Within PBEsol, L10 PtHg (cell and coordinates from the r²SCAN meta-GGA) is found to have a ballistic conductance per area (across the (001) plane) of 0.806 ×10¹⁵ S/m², a ballistic conductance per area (across the (100) plane) of 0.599 ×10¹⁵ S/m², a ballistic conductance per area (across the (110) plane) of 0.517 ×10¹⁵ S/m², a ballistic conductance per area (across the (101) plane) of 0.608 ×10¹⁵ S/m² and a ballistic conductance per area (across the (111) plane) of 0.586 ×10¹⁵ S/m². intermetallic YMgGa [P-62m, no. 189] (cell and coordinates from the r²SCAN meta-GGA) was studied in PBEsol, where its ballistic conductance per area (across the (0001) plane) equals 0.110 ×10¹⁵ S/m², its ballistic conductance per area (across the (10-10) plane) equals 0.0590 ×10¹⁵ S/m², its ballistic conductance per area (across the (11-20) plane) equals 0.0579 ×10¹⁵ S/m² and its ballistic conductance per area (across the (10-11) plane) equals 0.0983 ×10¹⁵ S/m². Within r2SCAN, intermetallic Li13Sn5 [P-3m1, no. 164] (cell and coordinates from the r²SCAN meta-GGA) is found to have a ballistic conductance per area (across the (0001) plane) of 0.208 ×10¹⁵ S/m², a ballistic conductance per area (across the (10-10) plane) of 0.333 ×10¹⁵ S/m², a ballistic conductance per area (across the (11-20) plane) of 0.329 ×10¹⁵ S/m² and a ballistic conductance per area (across the (10-11) plane) of 0.324 ×10¹⁵ S/m². Within r2SCAN, the yttrium cobalt germanide YCoGe2 [Cmcm, no. 63] (structure optimized with r2SCAN, axes chosen so that b > a > c) is found to have a ballistic conductance per area (across the (001) plane) of 0.700 ×10¹⁵ S/m², a ballistic conductance per area (across the (100) plane) of 0.598 ×10¹⁵ S/m², a ballistic conductance per area (across the (010) plane) of 0.305 ×10¹⁵ S/m², a ballistic conductance per area (across the (110) plane) of 0.587 ×10¹⁵ S/m², a ballistic conductance per area (across the (101) plane) of 0.659 ×10¹⁵ S/m² and a ballistic conductance per area (across the (011) plane) of 0.685 ×10¹⁵ S/m². Within LAK, intermetallic NiBi3 [Pnma, no. 62] (relaxed using the r2SCAN functional, b the shortest axis and c the longest) (remark: without dispersion, so weakly bound layers or chains may lie too far apart) is found to have a ballistic conductance per area (across the (001) plane) of 0.246 ×10¹⁵ S/m², a ballistic conductance per area (across the (100) plane) of 0.221 ×10¹⁵ S/m², a ballistic conductance per area (across the (010) plane) of 0.448 ×10¹⁵ S/m², a ballistic conductance per area (across the (110) plane) of 0.421 ×10¹⁵ S/m², a ballistic conductance per area (across the (101) plane) of 0.232 ×10¹⁵ S/m² and a ballistic conductance per area (across the (011) plane) of 0.429 ×10¹⁵ S/m². the lutetium nickel carbide LuNiC2 [Amm2, no. 38] (crystal structure from r²SCAN, cell edges a, b, c in order of increasing length) was studied in r²SCAN + spin-orbit coupling (remark: the lattice has imaginary phonons at 295 K in one or more functionals), where its ballistic conductance per area (across the (001) plane) equals 0.173 ×10¹⁵ S/m², its ballistic conductance per area (across the (100) plane) equals 0.585 ×10¹⁵ S/m², its ballistic conductance per area (across the (010) plane) equals 0.265 ×10¹⁵ S/m², its ballistic conductance per area (across the (110) plane) equals 0.470 ×10¹⁵ S/m², its ballistic conductance per area (across the (101) plane) equals 0.511 ×10¹⁵ S/m² and its ballistic conductance per area (across the (011) plane) equals 0.236 ×10¹⁵ S/m². Within r²SCAN + spin-orbit coupling, intermetallic Sc2MgGa2 [P4/mbm, no. 127] (cell and coordinates from the r²SCAN meta-GGA) is found to have a ballistic conductance per area (across the (001) plane) of 0.553 ×10¹⁵ S/m², a ballistic conductance per area (across the (100) plane) of 0.353 ×10¹⁵ S/m², a ballistic conductance per area (across the (110) plane) of 0.350 ×10¹⁵ S/m², a ballistic conductance per area (across the (101) plane) of 0.537 ×10¹⁵ S/m² and a ballistic conductance per area (across the (111) plane) of 0.516 ×10¹⁵ S/m². Within LAK, intermetallic LaRh3 [P63/mmc, no. 194] (cell and coordinates from the r²SCAN meta-GGA) is found to have a ballistic conductance per area (across the (0001) plane) of 0.468 ×10¹⁵ S/m², a ballistic conductance per area (across the (10-10) plane) of 0.563 ×10¹⁵ S/m², a ballistic conductance per area (across the (11-20) plane) of 0.589 ×10¹⁵ S/m² and a ballistic conductance per area (across the (10-11) plane) of 0.570 ×10¹⁵ S/m². cubic BaPtAs (cell and coordinates from the r²SCAN meta-GGA) was studied in HSE06 (remark: without dispersion, so weakly bound layers or chains may lie too far apart), where its ballistic conductance per area (across the (001) plane) equals 0.0945 ×10¹⁵ S/m², its ballistic conductance per area (across the (110) plane) equals 0.0953 ×10¹⁵ S/m² and its ballistic conductance per area (across the (111) plane) equals 0.0962 ×10¹⁵ S/m². the iridium zinc boride Ir2ZnB2 [I4/mmm, no. 139] (cell and coordinates from the r²SCAN meta-GGA) was studied in PBEsol, where its ballistic conductance per area (across the (001) plane) equals 0.0982 ×10¹⁵ S/m², its ballistic conductance per area (across the (100) plane) equals 0.261 ×10¹⁵ S/m², its ballistic conductance per area (across the (110) plane) equals 0.267 ×10¹⁵ S/m², its ballistic conductance per area (across the (101) plane) equals 0.254 ×10¹⁵ S/m² and its ballistic conductance per area (across the (111) plane) equals 0.265 ×10¹⁵ S/m². Within PBEsol, intermetallic LuNiSn [Pnma, no. 62] (relaxed using the r2SCAN functional, b the shortest axis and c the longest) is found to have a ballistic conductance per area (across the (111) plane) of 0.481 ×10¹⁵ S/m². Within r2SCAN, the lanthanum iron phosphide LaFe4P12 [Im-3, no. 204] (cell and coordinates from the r²SCAN meta-GGA) is found to have a ballistic conductance per area (across the (001) plane) of 0.197 ×10¹⁵ S/m², a ballistic conductance per area (across the (110) plane) of 0.207 ×10¹⁵ S/m² and a ballistic conductance per area (across the (111) plane) of 0.215 ×10¹⁵ S/m². Within HSE06, intermetallic Pd5Al3 [Pbam, no. 55] (structure optimized with r2SCAN, axes chosen so that b > a > c) is found to have a ballistic conductance per area (across the (001) plane) of 0.454 ×10¹⁵ S/m², a ballistic conductance per area (across the (100) plane) of 0.406 ×10¹⁵ S/m², a ballistic conductance per area (across the (010) plane) of 0.412 ×10¹⁵ S/m², a ballistic conductance per area (across the (110) plane) of 0.403 ×10¹⁵ S/m², a ballistic conductance per area (across the (101) plane) of 0.432 ×10¹⁵ S/m² and a ballistic conductance per area (across the (011) plane) of 0.457 ×10¹⁵ S/m². the yttrium palladium oxide YPd2O4 [I41/a, no. 88] (cell and coordinates from the r²SCAN meta-GGA) was studied in r²SCAN + spin-orbit coupling, where its ballistic conductance per area (across the (001) plane) equals 0.0285 ×10¹⁵ S/m², its ballistic conductance per area (across the (100) plane) equals 0.294 ×10¹⁵ S/m², its ballistic conductance per area (across the (110) plane) equals 0.366 ×10¹⁵ S/m², its ballistic conductance per area (across the (101) plane) equals 0.256 ×10¹⁵ S/m² and its ballistic conductance per area (across the (111) plane) equals 0.339 ×10¹⁵ S/m². Within r²SCAN + spin-orbit coupling, CuPtAsS2 [Cmc21, no. 36] (geometry optimized at the r²SCAN level, axis convention a < c < b) (remark: its Fermi surface is small, so slight doping could change this greatly; it has a gap, or nearly one, in some functional, so may be no metal) is found to have a ballistic conductance per area (across the (111) plane) of 0.0170 ×10¹⁵ S/m². Within PBEsol, Mo3Se4 [R-3] (r2SCAN structure) is found to have a ballistic conductance per area (across the (0001) plane) of 0.100 ×10¹⁵ S/m², a ballistic conductance per area (across the (10-10) plane) of 0.129 ×10¹⁵ S/m², a ballistic conductance per area (across the (11-20) plane) of 0.128 ×10¹⁵ S/m² and a ballistic conductance per area (across the (10-11) plane) of 0.117 ×10¹⁵ S/m². Within PBEsol, the calcium silver silicide Ca2AgSi3 [Fmmm, no. 69] (crystal structure from r²SCAN, cell edges a, b, c in order of increasing length) is found to have a ballistic conductance per area (across the (111) plane) of 0.127 ×10¹⁵ S/m². intermetallic Sr2Bi3 [Pnna, no. 52] (r²SCAN geometry, cell setting with c < b < a) was studied in LAK (remark: without dispersion, so weakly bound layers or chains may lie too far apart), where its ballistic conductance per area (across the (001) plane) equals 0.224 ×10¹⁵ S/m², its ballistic conductance per area (across the (100) plane) equals 0.0745 ×10¹⁵ S/m², its ballistic conductance per area (across the (010) plane) equals 0.235 ×10¹⁵ S/m², its ballistic conductance per area (across the (110) plane) equals 0.217 ×10¹⁵ S/m², its ballistic conductance per area (across the (101) plane) equals 0.209 ×10¹⁵ S/m² and its ballistic conductance per area (across the (011) plane) equals 0.197 ×10¹⁵ S/m². intermetallic CaHg2 [P6/mmm, no. 191] (cell and coordinates from the r²SCAN meta-GGA) was studied in r²SCAN + spin-orbit coupling, where its ballistic conductance per area (across the (0001) plane) equals 0.449 ×10¹⁵ S/m², its ballistic conductance per area (across the (10-10) plane) equals 0.394 ×10¹⁵ S/m², its ballistic conductance per area (across the (11-20) plane) equals 0.405 ×10¹⁵ S/m² and its ballistic conductance per area (across the (10-11) plane) equals 0.469 ×10¹⁵ S/m². the lutetium ruthenium boride LuRuB4 [Pbam, no. 55] (structure optimized with r2SCAN, axes chosen so that b > a > c) was studied in HSE06, where its ballistic conductance per area (across the (001) plane) equals 0.191 ×10¹⁵ S/m², its ballistic conductance per area (across the (100) plane) equals 0.218 ×10¹⁵ S/m², its ballistic conductance per area (across the (010) plane) equals 0.188 ×10¹⁵ S/m², its ballistic conductance per area (across the (110) plane) equals 0.220 ×10¹⁵ S/m², its ballistic conductance per area (across the (101) plane) equals 0.203 ×10¹⁵ S/m² and its ballistic conductance per area (across the (011) plane) equals 0.194 ×10¹⁵ S/m². Within LAK, intermetallic LuAg2 [I4/mmm, no. 139] (cell and coordinates from the r²SCAN meta-GGA) is found to have a ballistic conductance per area (across the (001) plane) of 0.448 ×10¹⁵ S/m², a ballistic conductance per area (across the (100) plane) of 0.440 ×10¹⁵ S/m², a ballistic conductance per area (across the (110) plane) of 0.482 ×10¹⁵ S/m², a ballistic conductance per area (across the (101) plane) of 0.459 ×10¹⁵ S/m² and a ballistic conductance per area (across the (111) plane) of 0.475 ×10¹⁵ S/m². Within HSE06, intermetallic ZrCu2Cd [Fm-3m, no. 225] (cell and coordinates from the r²SCAN meta-GGA) is found to have a ballistic conductance per area (across the (001) plane) of 0.407 ×10¹⁵ S/m², a ballistic conductance per area (across the (110) plane) of 0.430 ×10¹⁵ S/m² and a ballistic conductance per area (across the (111) plane) of 0.444 ×10¹⁵ S/m². the lutetium telluride Lu7Te [Cmcm, no. 63] (crystal structure from r²SCAN, cell edges a, b, c in order of increasing length) was studied in LAK (remark: a lower, magnetic state may exist), where its ballistic conductance per area (across the (111) plane) equals 0.444 ×10¹⁵ S/m². the hafnium copper silicide Hf3Cu4Si4 [Immm, no. 71] (crystal structure from r²SCAN, cell edges a, b, c in order of increasing length) was studied in PBEsol, where its ballistic conductance per area (across the (111) plane) equals 0.411 ×10¹⁵ S/m². ThSi2-type barium digermanide [I41/amd, no. 141] (cell and coordinates from the r²SCAN meta-GGA) was studied in HSE06, where its ballistic conductance per area (across the (001) plane) equals 0.168 ×10¹⁵ S/m², its ballistic conductance per area (across the (100) plane) equals 0.235 ×10¹⁵ S/m², its ballistic conductance per area (across the (110) plane) equals 0.247 ×10¹⁵ S/m², its ballistic conductance per area (across the (101) plane) equals 0.233 ×10¹⁵ S/m² and its ballistic conductance per area (across the (111) plane) equals 0.247 ×10¹⁵ S/m². Within r²SCAN + spin-orbit coupling, the lanthanum palladium silicide La3Pd4Si4 [Immm, no. 71] (crystal structure from r²SCAN, cell edges a, b, c in order of increasing length) is found to have a ballistic conductance per area (across the (001) plane) of 0.286 ×10¹⁵ S/m², a ballistic conductance per area (across the (100) plane) of 0.512 ×10¹⁵ S/m², a ballistic conductance per area (across the (010) plane) of 0.458 ×10¹⁵ S/m², a ballistic conductance per area (across the (110) plane) of 0.484 ×10¹⁵ S/m², a ballistic conductance per area (across the (101) plane) of 0.511 ×10¹⁵ S/m² and a ballistic conductance per area (across the (011) plane) of 0.455 ×10¹⁵ S/m². K6ZnBi5 [Pmmn] (r2SCAN structure, axes a < c < b) was studied in PBEsol (remark: without dispersion, so weakly bound layers or chains may lie too far apart; its Fermi surface is small, so slight doping could change this greatly), where its ballistic conductance per area (across the (111) plane) equals 0.0803 ×10¹⁵ S/m². Sc2Pt [Pnma] (r2SCAN structure, axes b < a < c) was studied in r²SCAN + spin-orbit coupling, where its ballistic conductance per area (across the (001) plane) equals 0.266 ×10¹⁵ S/m², its ballistic conductance per area (across the (100) plane) equals 0.221 ×10¹⁵ S/m², its ballistic conductance per area (across the (010) plane) equals 0.324 ×10¹⁵ S/m², its ballistic conductance per area (across the (110) plane) equals 0.301 ×10¹⁵ S/m², its ballistic conductance per area (across the (101) plane) equals 0.247 ×10¹⁵ S/m² and its ballistic conductance per area (across the (011) plane) equals 0.312 ×10¹⁵ S/m². Within PBEsol, Re3N [P-6m2] (remark: not checked against measurements) is found to have a ballistic conductance per area (across the (0001) plane) of 1.00 ×10¹⁵ S/m², a ballistic conductance per area (across the (10-10) plane) of 0.741 ×10¹⁵ S/m², a ballistic conductance per area (across the (11-20) plane) of 0.751 ×10¹⁵ S/m², a ballistic conductance per area (across the (10-11) plane) of 0.831 ×10¹⁵ S/m² and a ballistic conductance per area (mean over all planes) of 0.898 ×10¹⁵ S/m². Within HSE06, B2 ScCd [Pm-3m] (r2SCAN structure) is found to have a ballistic conductance per area (across the (001) plane) of 0.543 ×10¹⁵ S/m², a ballistic conductance per area (across the (110) plane) of 0.635 ×10¹⁵ S/m² and a ballistic conductance per area (across the (111) plane) of 0.670 ×10¹⁵ S/m². Within PBEsol, the ruthenium silicide Ru5Si3 [Pbam, no. 55] (structure optimized with r2SCAN, axes chosen so that b > a > c) is found to have a ballistic conductance per area (across the (001) plane) of 0.642 ×10¹⁵ S/m², a ballistic conductance per area (across the (100) plane) of 0.426 ×10¹⁵ S/m², a ballistic conductance per area (across the (010) plane) of 0.395 ×10¹⁵ S/m², a ballistic conductance per area (across the (110) plane) of 0.416 ×10¹⁵ S/m², a ballistic conductance per area (across the (101) plane) of 0.588 ×10¹⁵ S/m² and a ballistic conductance per area (across the (011) plane) of 0.618 ×10¹⁵ S/m². Within HSE06, D022 TaNi3 [I4/mmm, no. 139] (cell and coordinates from the r²SCAN meta-GGA) is found to have a ballistic conductance per area (across the (001) plane) of 0.459 ×10¹⁵ S/m², a ballistic conductance per area (across the (100) plane) of 0.579 ×10¹⁵ S/m², a ballistic conductance per area (across the (110) plane) of 0.627 ×10¹⁵ S/m², a ballistic conductance per area (across the (101) plane) of 0.557 ×10¹⁵ S/m² and a ballistic conductance per area (across the (111) plane) of 0.609 ×10¹⁵ S/m².